Computed values

amorphous In-Ga oxide (In:Ga = 1:1), O atom (bonded to 2 In and 2 Ga at 1.85 to 2.31 Å), defect-free, quenched sample 8 by DFT (r2SCAN) (remark: such values missed their lab check; a learned potential made the glass) -> C_Q (e²qQ/h) of ¹⁷O -1.65 MHz, EFG asymmetry parameter η 0.14
amorphous In-Ga-Zn oxide (In:Ga:Zn = 2:3:1), O atom (bonded to 2 Ga and 1 Zn; 3.17 Å from the defect) at an O vacancy with one H 4.2 Å away (charge -1; as H on metal; the missing O was bonded to 2 In and 2 Ga; the metals nearest to the vacant site are In at 1.6 Å, Zn at 1.8 Å, Ga at 1.9 Å, Ga at 3.1 Å and Ga at 3.6 Å) by HSE06 on r²SCAN geometries (remark: such values missed their lab check; a learned potential made the glass; it may ionize in a larger cell; metals trap two of the electrons, and in HSE06 such forms are almost never as stable as charge +1) -> C_Q (e²qQ/h) of ¹⁷O 5.91 MHz
amorphous oxide of In and Ga in the atomic ratio 2:1, O atom (bonded to 4 In; 3.31 Å from the defect) at interstitial H (charge -1; as a hydroxyl; nearest metals Ga at 2.4 Å, In at 2.5 Å, In at 2.6 Å, In at 2.6 Å and In at 2.9 Å) by DFT (r2SCAN) (remark: such values missed their lab check; a learned potential made the glass; it may ionize in a larger cell; metals trap two of the electrons, and in HSE06 such forms are almost never as stable as charge +1; the sign means little, as η is near 1) -> C_Q (e²qQ/h) of ¹⁷O 2.91 MHz, EFG asymmetry parameter η 0.98
amorphous phase of In-Ga-Zn-O with 1:4:1 cation stoichiometry, O atom (bonded to 2 Ga and 1 Zn; 2.85 Å from the defect) at an O vacancy holding one H (charge -1; as H on metal; the missing O was bonded to 1 In and 2 Ga; nearest metals In at 1.7 Å, Ga at 1.9 Å, Ga at 1.9 Å, Ga at 3.2 Å and Ga at 3.6 Å) by DFT (r2SCAN) (remark: such values missed their lab check; a learned potential made the glass; metals trap two of the electrons, and in HSE06 such forms are almost never as stable as charge +1; the sign means little, as η is near 1) -> C_Q (e²qQ/h) of ¹⁷O 4.86 MHz, EFG asymmetry parameter η 0.99
amorphous oxide of In and Zn in the atomic ratio 1:1, O atom (bonded to 1 In and 3 Zn; 3.69 Å from the defect) at interstitial H (charge -1; as a hydroxyl; nearest metals In at 2.6 Å, Zn at 2.6 Å, In at 2.6 Å, In at 2.9 Å and Zn at 2.9 Å) by DFT (r2SCAN) (remark: such values missed their lab check; a learned potential made the glass; metals trap two of the electrons, and in HSE06 such forms are almost never as stable as charge +1; includes a lasting rearrangement of the glass) -> C_Q (e²qQ/h) of ¹⁷O 3.88 MHz, EFG asymmetry parameter η 0.78
amorphous phase of In-Ga-Zn-O with 2:1:3 cation stoichiometry, O atom (bonded to 1 In, 1 Ga and 2 Zn; 3.65 Å from the defect) at interstitial H (charge +1; as a hydroxyl; nearest metals Zn at 2.4 Å, Zn at 2.4 Å, In at 2.5 Å, In at 2.6 Å and In at 2.7 Å) by HSE06 on r²SCAN geometries (remark: such values missed their lab check; a learned potential made the glass; the sign means little, as η is near 1) -> C_Q (e²qQ/h) of ¹⁷O 1.84 MHz
amorphous oxide of In and Ga in the atomic ratio 1:5, O atom (bonded to 3 Ga; 3.79 Å from the defect) at interstitial H (charge -1; as H on metal; nearest metals Ga at 1.5 Å, Ga at 2.7 Å, Ga at 2.9 Å, In at 3.2 Å and Ga at 3.3 Å) by DFT (r2SCAN) (remark: such values missed their lab check; a learned potential made the glass; usually not the lowest form at this charge; includes a lasting rearrangement of the glass) -> C_Q (e²qQ/h) of ¹⁷O 7.13 MHz, EFG asymmetry parameter η 0.14
amorphous Ga$_2$O$_3$, O atom (bonded to 3 Ga; 3.29 Å from the defect) at an O vacancy (charge 0; the missing O was bonded to 3 Ga; nearest metals Ga at 1.6 Å, Ga at 1.7 Å, Ga at 1.8 Å, Ga at 3.2 Å and Ga at 3.4 Å) by HSE06 on r²SCAN geometries (remark: such values missed their lab check; a learned potential made the glass) -> C_Q (e²qQ/h) of ¹⁷O 4.73 MHz
amorphous Ga-Zn oxide (Ga:Zn = 2:1), O atom (bonded to 2 Ga and 1 Zn; 2.77 Å from the defect) at an O vacancy (charge 0; the missing O was bonded to 2 Ga and 1 Zn; nearest metals Ga at 1.7 Å, Zn at 1.7 Å, Ga at 2.4 Å, Ga at 3.2 Å and Ga at 3.5 Å) by DFT (r2SCAN) (remark: such values missed their lab check; a learned potential made the glass; the sign means little, as η is near 1) -> C_Q (e²qQ/h) of ¹⁷O 5.43 MHz, EFG asymmetry parameter η 0.98
amorphous In-Ga oxide (In:Ga = 1:2), O atom (bonded to 3 Ga at 1.86 to 1.97 Å), defect-free, quenched sample 6 by DFT (r2SCAN) (remark: such values missed their lab check; a learned potential made the glass) -> C_Q (e²qQ/h) of ¹⁷O 5.43 MHz, EFG asymmetry parameter η 0.34
amorphous In-Ga-Zn oxide (In:Ga:Zn = 4:1:1), O atom (bonded to 3 In and 1 Zn; 2.86 Å from the defect) at an O vacancy with one H 3.5 Å away (charge -1; as H on metal; the missing O was bonded to 2 In and 1 Ga; the metals nearest to the vacant site are In at 1.7 Å, In at 1.8 Å, In at 2.1 Å, In at 3.0 Å and In at 3.6 Å) by LAK on r²SCAN geometries (remark: such values missed their lab check; a learned potential made the glass; it may ionize in a larger cell; metals trap two of the electrons, and in HSE06 such forms are almost never as stable as charge +1) -> C_Q (e²qQ/h) of ¹⁷O 2.84 MHz
amorphous phase of In-Ga-Zn-O with 1:2:1 cation stoichiometry, O atom (neighbours Ga at 1.75 Å (which has 3 O), Zn at 1.98 Å (4 O), In at 2.25 Å (6 O); 3.41 Å from the defect) at an O vacancy (charge +2; the missing O was bonded to 2 In and 1 Ga; nearest metals Ga at 2.4 Å, In at 2.4 Å, In at 2.4 Å, Zn at 3.0 Å and In at 3.6 Å) by DFT (r2SCAN) (remark: such values missed their lab check; a learned potential made the glass) -> C_Q (e²qQ/h) of ¹⁷O -5.16 MHz, EFG asymmetry parameter η 0.83